DFT results

* CaLiP in P6₃/mmc, no. 194: DFT (PBEsol) mean atomic volume 19 Å3/atom